DFT results

LuMg5Pd3Zn3 (Imm2, No. 44); PET-OMat-S (machine-learned potential); cell volume per atom 17.6 Å³/atom
La3Y3Zn3AlGa2 (Imm2, No. 44); r2SCAN; cell volume per atom 25.0 Å³/atom
In3Ga2AlN6 (P3m1, No. 156); LDA; cell volume per atom 13.0 Å³/atom
Sr2CN2ClBr (Cm, No. 8); optB88-vdW; cell volume per atom 22.3 Å³/atom
Ag2CuIn (P4/mmm, No. 123); LDA; cell volume per atom 15.8 Å³/atom
Y4Hf3ZrBi4 (C2/m, No. 12); PET-OMat-S (machine-learned potential); cell volume per atom 26.4 Å³/atom
Mg4HfAg (P4/mmm); TM; cell volume per atom 20.2 Å³/atom
Cu2TeBr6 (R-3, No. 148); HSE06+D3(BJ); cell volume per atom 26.9 Å³/atom
WCoIr (Imm2, No. 44); PET-OMat-S (machine-learned potential); cell volume per atom 13.8 Å³/atom
RbN3 (P4/mmm, No. 123); PBEsol; cell volume per atom 19.2 Å³/atom
Li3ReO4 (I-42m, No. 121), at 10 GPa; HSE06; cell volume per atom 9.5 Å³/atom
Cd2SiGeN4 (I-4, No. 82); MACE-MPA-0+D3(BJ) (machine-learned potential); cell volume per atom 12.5 Å³/atom